We ran TM on trigonal strontium lanthanum palladium arsenide (SrLaPd₂As₂) (No. 164) (remark: doubtful) and found that its D(E) averaged from about 0.4 eV below to about 0.4 eV above E_F is 0.327 states/eV per atom. When a sheet of orthorhombic GdIS (No. 59) (1 layer) is calculated with rVV10, the net magnetic moment μ is 2.33 μ_B/atom. We ran DFT (PBEsol) on Ru substituting for Co in Ir3Co (Pmmm) (25% Ru) and found that its a-axis length is 2.675 Å, its cell length b is 3.749 Å, its c lattice constant is 5.327 Å, its average distance from the impurity site to the 12 nearest atoms is 2.658 Å and its change in cell volume per atom is 1.145 %. When N substituting for C in Ge2C (I-4m2) (25% N) is calculated with HSE06 hybrid DFT, the D(E) averaged from about 0.4 eV below to about 0.4 eV above E_F is 0.120 states/eV per atom. We ran HSE06 hybrid DFT on the point defect Ge_Sb in trigonal Cl₆KMgSb (No. 149) (25% Ge) and found that its calculated widest gap in the density of states around E_F is 2.303 eV, its calculated electronic gap between occupied and empty levels is 1.093 eV, its total magnetization of the cell is 1 μB and its maximum local spin moment is 0.295 μB. When trigonal hafnium vanadium indium carbide (HfV₃In₂C₂) (No. 156) is calculated with DFT (PBEsol), the lowest zone-center optical phonon frequency (negative if imaginary) is 67.47 1/cm. When the neutral point defect Ga_Pt (site 2 of 3) in tetragonal La-Sc-Pt-Ga compound La₂ScPt₄Ga₃ (No. 115) (30-atom cell) is calculated with r2SCAN+SOC, the D(E) averaged from about 0.4 eV below to about 0.4 eV above E_F is 0.616 states/eV per atom. When a neutral Ta vacancy in a sheet of TaNbAgS4 (28-atom cell, from the pure elements) is calculated with HSE06 hybrid DFT (remark: doubtful: it includes the strain energy of another functional's geometry), the formation energy E_f is 5.52 eV. We ran HSE06 hybrid DFT on orthorhombic Ti-In-Bi compound Ti₅In₂Bi (No. 69) and found that its D(E) averaged from about 0.4 eV below to about 0.4 eV above E_F is 0.586 states/eV per atom. We ran HSE06 hybrid DFT on monoclinic potassium vanadium sulfide (KV₅S₈) (No. 12) (remark: doubtful: the average over energy may be far from the value at the Fermi level itself, and can even change the other way) and found that its D(E) averaged from about 0.4 eV below to about 0.4 eV above E_F is 0.008 states/eV per atom. We ran HSE12s on the (100) face of monoclinic magnesium gallium arsenide (MgGaAs) (No. 5) (7.4 Å film) and found that its CBM depth below vacuum is 4.14 eV. When orthorhombic zirconium niobium molybdenum sulfide (ZrNb₂MoS₈) (No. 44) is calculated with optB88-vdW (remark: doubtful: a missing or small moment may come from starting with too little spin, or none), the maximum local spin moment is 0.010 μB. When the point defect Se_O (site 1 of 2) in rhombohedral lanthanum lutetium oxide (La₃LuO₆) (No. 148) (1 in 24) is calculated with r2SCAN+rVV10, the calculated widest gap in the density of states around E_F is 3.657 eV and the calculated electronic gap between occupied and empty levels is 3.657 eV. When the (100) face of orthorhombic magnesium mercury selenide (MgHg₂Se₃) (No. 44) (4.3 Å film) is calculated with DFT-LDA (remark: doubtful: it includes the strain energy of another functional's geometry), the surface energy per unit area is 0.32 J/m2. We ran MS-B86bl on the tetragonal Sr-Ca-Au compound SrCa₂Au₃ (101) surface (No. 123) (6.9 Å film) and found that its calculated E_g is 0.00 eV. When the CuPt-ordered GaInSb₂ (112̄0) surface (No. 160) (8.9 Å film) is calculated with DFT-LDA, the CBM depth below vacuum is 4.13 eV.